First-principles data

Q: What does HSE12s give for Zr$_{La}$ in ordered Mg$_{0.5}$Zn$_{0.5}$La [P4/mmm] (1 in 16)?
A: The DOS near E$_F$ (about ±0.4 eV) is 0.817 states/eV per atom.

Q: What does r²SCAN give for Co$_3$Cu$_3$Al$_8$ [P$\bar{1}$]?
A: The DOS near E$_F$ (about ±0.4 eV) is 0.354 states/eV per atom.

Task: estimate the HSE12s result for Co$_3$Ni (100) [Pmmn] (6.0 Å film).
Answer: electron work function 4.44 eV

Q: What does GGA-PBEsol give for ZnIn$_2$SnSb$_4$ (100) [I$\bar{4}$2m] (6.4 Å film)?
A: The γ$_{surf}$ is 0.62 J/m2.

Task: estimate the GGA-PBEsol result for the (010) surface of LaPd8In2 [P-1] (12.3 Å film).
Answer: electron work function 4.65 eV

Task: estimate the HSE result for H$_{i}$ (q = 0) in Sc$_8$C$_3$Se$_4$O [R$\bar{3}$m] (32-atom cell).
Answer: DOS near E$_F$ (about ±0.4 eV) 0.255 states/eV per atom

Task: estimate the r²SCAN result for S$_{N}$ (next to 6 Y) in YScN$_2$ [P$\bar{3}$m1] (1 in 24).
Answer: a-axis length 3.345 Å, length of lattice vector c 16.40 Å, avg. dopant–NN distance (6 neighbors) 2.563 Å and ΔV/V (per-atom volumes) 1.804 %

Task: estimate the optB88-vdW result for Ag$_{La}$ (q = 0) in MgLaAgSi$_2$ [I$\bar{4}$m2] (25-atom cell).
Answer: DOS near E$_F$ (about ±0.4 eV) 0.334 states/eV per atom

Task: estimate the r2SCAN+rVV10 result for Ag$_{Ta}$ in NiTa$_2$O$_6$ (nickel tantalate) [P4$_2$/mnm] (12.5% Ag).
Answer: net spin magnetization integrated over the cell 7.973 μ_B and maximum spin magnetic moment on a single atom 1.722 μ_B

Q: What does r²SCAN give for MnFe2PdNi2 [P4mm]?
A: The magnetic moment per atom is 1.90 Bohr magnetons per atom.

Q: What does r2SCAN+rVV10 give for a neutral Ni vacancy (next to 10 Ni and 2 Ru) in RuNi8 [I4/mmm] (27-atom cell)?
A: The DOS near E$_F$ (about ±0.4 eV) is 0.962 states/eV per atom, the spin polarisation near the Fermi level is -54.90 %, the net spin magnetization integrated over the cell is 21.94 μ_B and the maximum spin magnetic moment on a single atom is 1.670 μ_B.

Q: What does HSE give for a (11-20) film of CsReCl$_6$ (about 14 Å thick (on the ordered crystal's own axes)) (remark: doubtful)?
A: The computed band gap E$_g$ is 0.97 eV.

Q: What does GGA-PBEsol give for NaP3O8 [C2/m]?
A: The atomic volume is 11.3 Å³ per atom.

Task: estimate the TM result for V2WMoTe8 [P3m1] (remark: doubtful: the moment doesn't fit the electron count, so bands are partly filled on this k-mesh).
Answer: maximum spin magnetic moment on a single atom 0.979 μ_B

Task: estimate the r2SCAN+rVV10 result for TiCu$_4$ [I4/m].
Answer: computed band gap E$_g$ 0.00 eV

Task: estimate the r²SCAN result for N$_{O}$ (next to 1 Cd, 2 Mg and 1 Sn) in ordered Mg$_{1.5}$Cd$_{0.5}$SnO$_4$ [Imm2] (1 in 16).
Answer: net spin magnetization integrated over the cell 1 μ_B and maximum spin magnetic moment on a single atom 0.726 μ_B

Q: What does r²SCAN give for Vac$_{Be}$ (q = 0) (site 2 of 3) in Be$_3$Zn$_4$Te$_7$ [R3m] (42-atom cell)?
A: The average outward relaxation of the first-neighbor shell around the defect is 0.057 Å and the largest atomic shift in the host crystal is 0.104 Å.

Task: estimate the HSE result for a sheet of MoTlOI$_4$ [C2] (1 layer) (remark: not the ground state).
Answer: computed band gap E$_g$ 1.39 eV

Task: estimate the r²SCAN result for In$_5$NP$_2$Sb$_2$ [Cm].
Answer: DOS near E$_F$ (about ±0.4 eV) 0.102 states/eV per atom

Task: estimate the r²SCAN result for CaMg$_3$Ti$_4$O$_{12}$ [Pm].
Answer: heat of formation -3.26 eV atom⁻¹

Task: estimate the N12 result for BaCuBiSe$_3$ (010) [P2$_1$/m] (10.4 Å film).
Answer: EA 2.98 eV

Task: estimate the optB88-vdW result for Vac$_{Al}$ (q = 0) in Hf$_2$AlSi$_2$ [Immm] (30-atom cell).
Answer: DOS near E$_F$ (about ±0.4 eV) 0.347 states/eV per atom

Q: What does PBEsol+DMFT give for Cu$_{Fe}$ in FePd$_3$ [P6$_3$/mmc] (1 in 6)?
A: The maximum PM-phase persistent d-shell moment is 3.028 μ_B and the instantaneous d-shell moment (maximum over sites) is 3.128 μ_B.

Task: estimate the HISS result for SrPtTeO$_6$ (11$\bar{2}$0) [P312] (5.2 Å film).
Answer: computed minimum direct band gap 2.456 eV

Task: estimate the optPBE-vdW result for Cu$_2$MoSe$_4$ [I$\bar{4}$2m] (remark: doubtful: it includes the strain energy of another functional's geometry).
Answer: heat of formation -0.33 eV atom⁻¹

Q: What does GGA-PBEsol give for Si substituting for Rh in NbRh3 [Pm-3m] (4.17% Si)?
A: The a-axis length is 3.844 Å, the avg. dopant–NN distance (12 neighbors) is 2.713 Å and the ΔV/V (per-atom volumes) is -0.090 %.

Q: What does PET-OMat-S (machine-learned potential) give for the (110) surface of SrLaCoH6 [F-43m] (5.1 Å film)?
A: The γ$_{surf}$ is 0.55 J/m2.

Task: estimate the GAM result for MgCdZnSe$_3$ [P6$_3$mc] (remark: doubtful).
Answer: direction-averaged optical dielectric constant 5.961 and directionally averaged long-wavelength refractive index 2.442

Task: estimate the r²SCAN result for a neutral Ti vacancy (site 3 of 3) in Zr5Ti3N8 [P2/m] (32-atom cell).
Answer: DOS near E$_F$ (about ±0.4 eV) 0.324 states/eV per atom

Q: What does r²SCAN give for WPd$_{12}$ (001) [Im$\bar{3}$] (11.0 Å film)?
A: The mean nearest-neighbour (NN) spacing is 2.620 Å, the separation of the film's two opposite outermost atomic planes is 9.924 Å and the min. internuclear distance is 2.551 Å.

Task: estimate the r²SCAN result for the (10-10) surface of Sc2PdGa3 [P63/mmc] (9.1 Å film).
Answer: electron work function 3.44 eV

Task: estimate the LDA result for Cd substituting for Ga in SrPtGa [P63/mmc] (1 in 8).
Answer: DOS near E$_F$ (about ±0.4 eV) 0.541 states/eV per atom